gaseous RhBr2 (name: rhodium dibromide) was studied in ωB97M-V//ωB97X-D3(BJ), where its negative-ion energy change on relaxing from the neutral's geometry equals -0.12 eV. gaseous MoCl4(OtBu) (name: (tert-butoxo)tetrachloromolybdenum) was studied in ωB97M-V//ωB97X-D3(BJ) (remark: spin-contaminated), where its negative-ion energy change on relaxing from the neutral's geometry equals -0.93 eV. Within ωB97M-V//ωB97X-D3(BJ), gaseous Ir(OH) (name: hydroxoiridium) (remark: a ground state's spin is unsure; not a one-electron transition, so may not be a spectrum's first strong band) is found to have a negative-ion energy change on relaxing from the neutral's geometry of -0.08 eV. Within ωB97M-V//ωB97X-D3(BJ), gaseous ZrCpMe (name: (cyclopentadienyl)(methyl)zirconium) (remark: a ground state's spin is unsure) is found to have a negative-ion energy change on relaxing from the neutral's geometry of -0.03 eV. gaseous AsO2 (name: arsenic dioxide) was studied in ωB97M-V//ωB97X-D3(BJ), where its negative-ion energy change on relaxing from the neutral's geometry equals -0.23 eV. gaseous Ni(OH)(acac) (name: (acetylacetonato)(hydroxo)nickel) was studied in ωB97M-V//ωB97X-D3(BJ), where its negative-ion energy change on relaxing from the neutral's geometry equals -0.31 eV. gaseous Mo(O)H2 (name: dihydridooxomolybdenum) was studied in ωB97M-V//ωB97X-D3(BJ) (remark: a ground state's spin is unsure), where its negative-ion energy change on relaxing from the neutral's geometry equals -0.04 eV. Within ωB97M-V//ωB97X-D3(BJ), gaseous Ir(hfac) (name: (hexafluoroacetylacetonato)iridium) (remark: spin-contaminated) is found to have a negative-ion energy change on relaxing from the neutral's geometry of -0.32 eV. gaseous NHBr (name: bromohydridonitrogen) was studied in ωB97M-V//ωB97X-D3(BJ), where its energy change on geometry relaxation after vertical electron attachment to the neutral (anion breaks into loosely associated fragments) equals -0.29 eV. Within ωB97M-V//ωB97X-D3(BJ), gaseous La(OH) (name: hydroxolanthanum) is found to have a negative-ion energy change on relaxing from the neutral's geometry of 0.00 eV. Within ωB97M-V//ωB97X-D3(BJ), gaseous Ir(PH3) (name: (phosphine)iridium) (remark: a ground state's spin is unsure) is found to have a negative-ion energy change on relaxing from the neutral's geometry of -0.08 eV. gaseous MoCl4I (name: tetrachloroiodomolybdenum) was studied in ωB97M-V//ωB97X-D3(BJ), where its negative-ion energy change on relaxing from the neutral's geometry equals -0.44 eV. Within ωB97M-V//ωB97X-D3(BJ), gaseous Al(OH)2 (name: dihydroxoaluminium) is found to have a negative-ion energy change on relaxing from the neutral's geometry of -0.28 eV. Within ωB97M-V//ωB97X-D3(BJ), gaseous WBr (name: tungsten monobromide) (remark: a ground state's spin is unsure) is found to have a negative-ion energy change on relaxing from the neutral's geometry of -0.05 eV. Within ωB97M-V//ωB97X-D3(BJ), gaseous TaH2F (name: fluorodihydridotantalum) (remark: a ground state's spin is unsure) is found to have a negative-ion energy change on relaxing from the neutral's geometry of -0.13 eV. gaseous WI (name: tungsten monoiodide) was studied in ωB97M-V//ωB97X-D3(BJ) (remark: a ground state's spin is unsure), where its negative-ion energy change on relaxing from the neutral's geometry equals -0.09 eV. gaseous Mn(MeCp)(CO) (name: carbonyl(methylcyclopentadienyl)manganese) was studied in ωB97M-V//ωB97X-D3(BJ) (remark: spin-contaminated), where its negative-ion energy change on relaxing from the neutral's geometry equals -0.15 eV. Within ωB97M-V//ωB97X-D3(BJ), gaseous Mo(MeCp)(CO) (name: carbonyl(methylcyclopentadienyl)molybdenum) (remark: a ground state's spin is unsure; spin-contaminated) is found to have a negative-ion energy change on relaxing from the neutral's geometry of -0.04 eV. gaseous NFCl (name: chlorofluoronitrogen) was studied in ωB97M-V//ωB97X-D3(BJ) (remark: a ground state's spin is unsure), where its energy change on geometry relaxation after vertical electron attachment to the neutral (anion breaks into loosely associated fragments) equals -0.44 eV. gaseous CClBr2I (name: dibromochloroiodomethane) was studied in ωB97M-V//ωB97X-D3(BJ), where its negative-ion energy change on relaxing from the neutral's geometry equals -0.94 eV. gaseous PtF (name: platinum monofluoride) was studied in ωB97M-V//ωB97X-D3(BJ), where its negative-ion energy change on relaxing from the neutral's geometry equals 0.00 eV. Within ωB97M-V//ωB97X-D3(BJ), gaseous NbF (name: niobium monofluoride) (remark: a ground state's spin is unsure) is found to have a negative-ion energy change on relaxing from the neutral's geometry of -0.01 eV. gaseous TeO2Br (name: bromodioxotellurium) was studied in ωB97M-V//ωB97X-D3(BJ), where its negative-ion energy change on relaxing from the neutral's geometry equals -0.31 eV. Within ωB97M-V//ωB97X-D3(BJ), gaseous LiMe (name: methyllithium) (remark: more diffuse functions might bind the anion more) is found to have a negative-ion energy change on relaxing from the neutral's geometry of -0.01 eV. gaseous MoF2(OH) (name: difluoro(hydroxo)molybdenum) was studied in ωB97M-V//ωB97X-D3(BJ) (remark: a ground state's spin is unsure), where its negative-ion energy change on relaxing from the neutral's geometry equals -0.12 eV. Within ωB97M-V//ωB97X-D3(BJ), gaseous MoH2 (name: molybdenum dihydride) (remark: spin-contaminated) is found to have a negative-ion energy change on relaxing from the neutral's geometry of -0.56 eV. gaseous Ir(thd) (name: (2,2,6,6-tetramethyl-3,5-heptanedionato)iridium) was studied in ωB97M-V//ωB97X-D3(BJ) (remark: a ground state's spin is unsure), where its negative-ion energy change on relaxing from the neutral's geometry equals -0.24 eV. Within ωB97M-V//ωB97X-D3(BJ), gaseous Rh(CO)(NH3) (name: ammine(carbonyl)rhodium) is found to have a negative-ion energy change on relaxing from the neutral's geometry of -0.10 eV. gaseous Mo(CO)2(PH3) (name: dicarbonyl(phosphine)molybdenum) was studied in ωB97M-V//ωB97X-D3(BJ), where its negative-ion energy change on relaxing from the neutral's geometry equals -0.03 eV. gaseous BHI (name: hydridoiodoboron) was studied in ωB97M-V//ωB97X-D3(BJ) (remark: spin-contaminated), where its negative-ion energy change on relaxing from the neutral's geometry equals -0.65 eV. Within ωB97M-V//ωB97X-D3(BJ), gaseous GeCl4(py) (name: tetrachloro(pyridine)germanium) is found to have an energy change on geometry relaxation after vertical electron attachment to the neutral (anion breaks into loosely associated fragments) of -1.73 eV. Within ωB97M-V//ωB97X-D3(BJ), gaseous FeCl3 (name: iron trichloride) is found to have a negative-ion energy change on relaxing from the neutral's geometry of -0.24 eV.